Calculated properties

When the (20-21) surface of Fe3Ni [P63/mmc] is calculated with r2SCAN meta-GGA, the surface energy per unit area is 1.7 J/m^2.

When CaRhIn4 [Pmma] is calculated with r2SCAN meta-GGA, the G-modulus is 38 GPa and the modulus of elasticity is 97 GPa.

When tetragonal Ba<sub>2</sub>HfO<sub>4</sub> [I4/mmm] is calculated with r2SCAN meta-GGA, the calculated E<sub>g</sub> is 3.8 eV.

When rhombohedral ScTiNi<sub>2</sub>Sn<sub>2</sub> [R3m] is calculated with r2SCAN+rVV10, the density is 6.89 g/cm³, the energy above the lowest-energy combination of other phases is 12 meV/atom, the cohesive energy (E<sub>coh</sub>) is 4.94 eV atom⁻¹ and the DOS at E<sub>F</sub> is 0.55 per eV per atom.